{"compound": "CdYbGe", "space_group": "#157", "system": "Cd_Ge[0] (next to 6 Cd and 3 Yb), 27-atom cell, from the pure elements", "method": "OFR2", "remark": "doubtful: it includes the strain energy of another functional's geometry", "defect formation energy [eV]": 0.64}
{"compound": "Ta2NbV2C5", "space_group": "#166", "system": "neutral antisite vanadium on the tantalum sublattice, 40-atom cell, from the pure elements", "method": "OFR2", "remark": "doubtful: it includes the strain energy of another functional's geometry", "defect formation energy [eV]": 0.23}
{"compound": "Pt2TiZrSi2", "space_group": "#160", "system": "V_Pt[0] (next to 4 Si, 1 Ti and 3 Zr), 24-atom cell, from the pure elements", "method": "PBEsol", "defect formation energy [eV]": 2.61}
{"compound": "Ga6InSb7", "space_group": "#1", "system": "V_Sb[0] (site 2 of 4), 28-atom cell, from the pure elements", "method": "r2SCAN", "remark": "doubtful", "defect formation energy [eV]": 3.25}